Calculated properties

Hf2MoIn (space group P4/mmm)
functional: DFT (r2SCAN)
energy of formation: -0.27 eV per atom

In4Au3La (space group No. 123)
functional: DFT (r2SCAN)
shear modulus: 23 GPa
Young's modulus: 64 GPa

Al3ZnNi4 (space group No. 47), (010)-oriented surface, spin-paired calculation
functional: DFT (r2SCAN)
surface energy: 1.76 J/m²

SnHgTl2S4 (space group No. 121)
functional: DFT (r2SCAN)
shear modulus: 11 GPa
Young's modulus: 28 GPa

Mn2YSi2 (space group No. 139)
functional: DFT (r2SCAN)
volume: 15.8 Å³ per atom

CdHg2Te3 (space group No. 9)
functional: r2SCAN+rVV10
net moment: 0.00 μB per atom

SnNaF5 (space group No. 15)
functional: the RPA on formation and cohesion (on r2SCAN's orbitals)
cohesive energy by the RPA: 3.90 eV per atom

InPtNd (space group No. 189), (10-11)-oriented surface
functional: DFT (r2SCAN)
surface energy: 1.20 J/m²

Fe9LaSi4 (space group No. 140)
functional: DFT (r2SCAN)
magnetisation μ0M in r2SCAN: 1.34 T
self-consistent anisotropy field in r2SCAN: -1.9 T
self-consistent bound on the energy product in r2SCAN: 0 kJ/m³
self-consistent magnetic hardness κ in r2SCAN: 0.00

Mn3C2 (space group R-3c), (01-12) surface
functional: DFT (r2SCAN)
surface energy: 1.75 J/m²

trigonal GeSb4Te7
functional: hybrid DFT (HSE06)
calculated band gap: 0.25 eV
measured: GeSb4Te7 (amorphous): optical gap = 0.5 eV (film, optical transmission)

InAsSe (space group No. 62)
functional: hybrid DFT (HSE06)
calculated least direct gap: 1.33 eV

K2AgAs (space group Cmcm)
functional: hybrid DFT (HSE06)
calculated band gap: 1.72 eV

SnPtY2 (space group No. 225)
functional: r2SCAN+rVV10
density: 8.60 g/cm³
energy above competing phases: 192 meV/atom
cohesive energy: 5.48 eV/atom
states at Fermi level: 0.43 per eV per atom

Fe6CoAl (space group P4/mmm), (112) surface
functional: DFT (r2SCAN)
surface energy: 2.41 J/m²

CoWB (space group No. 62), (112)-oriented surface, spin-paired calculation
functional: DFT (r2SCAN)
work function: 4.89 eV

In2BaSb4 (space group No. 62)
functional: hybrid DFT (HSE06)
calculated band gap: 0.56 eV
measured: band gap = 0.1 eV (approximate)

LaNiSb (space group P63/mmc)
functional: DFT (r2SCAN)
calculated band gap: 0.00 eV

Zn3Co4 (space group No. 139), (001)-oriented surface
functional: DFT (r2SCAN)
work function: 4.03 eV

Fe5B3 (space group No. 140)
functional: DFT (r2SCAN)
energy of formation: -0.24 eV per atom

CdAg2GeTe4 (space group No. 82), light: sun, lifetime: 1, gap: HSE06, bands: hse06
functional: HSE06, with r2SCAN's spin-orbit correction
calculated band gap in the cell: 0.60 eV

Mn2Ti Laves phase
functional: r2SCAN+DMFT at 600 K with a fixed double counting, paramagnetic
paramagnet's gap by DMFT: 0.0 eV
largest instantaneous local moment along one axis by DMFT: 2.16 μB
paramagnet's largest lasting local moment along one axis by DMFT: 0.70 μB

Ni4MnHf (space group No. 216)
functional: DFT (r2SCAN)
shear modulus: 93 GPa
Young's modulus: 240 GPa

BaYSi4N7 (space group P63mc)
functional: r2SCAN+rVV10
shear modulus: 118 GPa
Young's modulus: 292 GPa

MoHgO4 (space group No. 15), (001)-oriented surface
functional: DFT (r2SCAN)
surface energy: 0.45 J/m²

La2O (space group P4/mmm)
functional: DFT (r2SCAN)
energy of formation: -2.01 eV per atom

Ti8C3N2 (space group No. 12)
functional: DFT (r2SCAN)
density: 4.74 g/cm³
energy above competing phases: 17 meV/atom
cohesive energy: 6.55 eV/atom
states at Fermi level: 0.44 per eV per atom

NiRbH3 (space group No. 194)
functional: DFT (r2SCAN)
energy to give off H2: 0.78 eV per molecule
mass that the first step gives off as H2: 1.37 %

MoCrSe4 (space group No. 187)
functional: r2SCAN+rVV10
energy of formation: -0.65 eV per atom

IrY2O6 (space group No. 19)
functional: DFT (r2SCAN)
volume: 13.4 Å³ per atom

MnCo5 (space group Cmmm), (010) surface
functional: DFT (r2SCAN)
work function: 4.72 eV

CdGe2O5 (space group No. 2)
functional: hybrid DFT (HSE06)
calculated band gap: 3.69 eV